First-principles data

[r²SCAN+rVV10] Bi2Sb2Ga2Te9 (space group C2/m), free-standing 2D crystal, 1 layer: ionisation energy = 5.1 eV
[HSE12s] (11-20)-oriented Co3Zn surface (space group P-6m2), 6.3 Å film: calculated energy gap = 0.0 eV